Calculated properties

When monoclinic Al₄GaInP₂Sb₄ [Cm, no. 8] is calculated with vdW-DF-cx (remark: doubtful: it includes the strain energy of another functional's geometry), the ΔH_mix relative to GaAl₂PSb₂ (Imm2) and InAl₂PSb₂ (Imm2) is 0.882 meV atom⁻¹.